First-principles data

compound; case; functional; remark; result
superlattice built from repeated rutile TiO₂/HfO₂ (101) bilayers; period of 1 + 3 cation planes, relaxed to zero stress, Pc symmetry; r2SCAN+rVV10; not checked against measurements; "effective coordination number of Hf 6; largest displacement of Hf from its ideal site 0.09 Å; largest displacement of O from its ideal site 0.13 Å"
nitrogen-doped polar orthorhombic Hf₀.₅Zr₀.₅O₂ (space group Pca2_1), N on 3.12% of anion sites, compensating V_O on 1.56% of O sites; (111)-oriented film at 0% biaxial strain, single Hf₁₆Zr₁₆O₆₁N₂ special quasirandom structure; r2SCAN+rVV10; -; "effective coordination number of Hf 6.7; mean bond length of Hf 2.135 Å; effective coordination number of Zr 6.6; mean bond length of Zr 2.144 Å; effective coordination number of O 3.4; mean bond length of O 2.139 Å"
polar o-phase (Pca21) Hf₀.₅Zr₀.₅O₂ containing uncompensated O vacancies at a site concentration of 1.56%; Hf₁₆Zr₁₆O₆₃ SQS supercell, one configuration, matched to the polar phase's (001) plane at 0% biaxial strain, own lowest-energy orientation; r2SCAN+rVV10; -; "effective coordination number of Hf 6.8; mean bond length of Hf 2.133 Å; effective coordination number of Zr 6.5; mean bond length of Zr 2.143 Å; effective coordination number of O 3.4; mean bond length of O 2.136 Å"